r2SCAN run on orthorhombic AlAu₂Mg₆ (space group Immm, #71) finished: states at Fermi level with spin-orbit coupling = 0.29 per eV per atom
r2SCAN run on rhombohedral Cu₂Ir₇Y₂La (space group R-3m, #166) finished: states at Fermi level with spin-orbit coupling = 0.70 per eV per atom, cohesive energy with spin-orbit coupling = 6.04 eV/atom
r2SCAN run on orthorhombic Ir₃Rh₁₃ (space group Amm2, #38) finished: states at Fermi level with spin-orbit coupling = 1.41 per eV per atom, cohesive energy with spin-orbit coupling = 5.44 eV/atom
r2SCAN run on cubic ZnPdRhHf (space group F-43m, #216) finished: states at Fermi level with spin-orbit coupling = 0.58 per eV per atom
r2SCAN run on monoclinic Sn₂CaSr₂ (space group C2/m, #12) finished: states at Fermi level with spin-orbit coupling = 0.22 per eV per atom
r2SCAN run on V4AuZnC2 (space group P-6m2) finished: states at Fermi level with spin-orbit coupling = 0.46 per eV per atom
r2SCAN run on tetragonal In₆Ir (space group P4/mmm, #123) finished: states at Fermi level with spin-orbit coupling = 0.44 per eV per atom
r2SCAN run on tetragonal Sn₂ZnLa₅ (space group I4/mcm, #140) finished: states at Fermi level with spin-orbit coupling = 0.84 per eV per atom
r2SCAN run on hexagonal Ga₃IrSc₃Ge₂ (space group P-62m, #189) finished: states at Fermi level with spin-orbit coupling = 0.25 per eV per atom
r2SCAN run on triclinic Au₂GeBi₂ (space group P-1, #2) finished: states at Fermi level with spin-orbit coupling = 0.43 per eV per atom
r2SCAN run on monoclinic Pt₅Sc (space group C2/m, #12) finished: states at Fermi level with spin-orbit coupling = 0.79 per eV per atom, cohesive energy with spin-orbit coupling = 5.64 eV/atom
r2SCAN+rVV10 run on monoclinic CrInTe₃ (space group P2₁/m, #11) finished: states at Fermi level with spin-orbit coupling = 0.23 per eV per atom